Simulation summary

At the DFT-r2SCAN level, YRh$_4$GaSn$_2$ in No. 166 shows an EFG tensor eigenvalue V$_{zz}$ for Sn of 14.5 ×10²¹ V/m² and an asymmetry parameter of the electric field gradient at Sn of 0.00. According to DFT-r2SCAN, HfTiSi$_4$ in No. 38 has an EFG tensor eigenvalue V$_{zz}$ for Hf of 1.30 ×10²¹ V/m², an asymmetry parameter of the electric field gradient at Hf of 0.67, a magnitude of the Hf quadrupole coupling constant of 106 MHz, a highest Hf NQR frequency of 21.6 MHz, an EFG tensor eigenvalue V$_{zz}$ for Ti of -0.77 ×10²¹ V/m² and an asymmetry parameter of the electric field gradient at Ti of 0.41. At the DFT-r2SCAN level, La$_5$Zn$_2$Ga$_5$ in No. 12 shows an EFG tensor eigenvalue V$_{zz}$ for Zn of 6.34 ×10²¹ V/m², an asymmetry parameter of the electric field gradient at Zn of 0.25, a magnitude of the Zn quadrupole coupling constant of 18.7 MHz and a highest Zn NQR frequency of 5.54 MHz. According to r2SCAN+rVV10, KCuCm$_2$Se$_4$ in No. 63 has an EFG tensor eigenvalue V$_{zz}$ for K of 0.63 ×10²¹ V/m², an asymmetry parameter of the electric field gradient at K of 0.01, a magnitude of the K quadrupole coupling constant of 0.924 MHz, a highest K NQR frequency of 0.462 MHz, an EFG tensor eigenvalue V$_{zz}$ for Cu of 2.19 ×10²¹ V/m² and an asymmetry parameter of the electric field gradient at Cu of 0.89.